PBEsol+D3(BJ) run on InGa2AlAs4 (space group Pmm2, orthorhombic) (remark: doubtful: it includes the strain energy of another functional's geometry) finished: E_f = -0.3 eV per atom